Crystal  Symmetry  System  Method  Work function [eV]
CuClI (010)  P-1, No. 2  11.7 Å film  LDA  6.45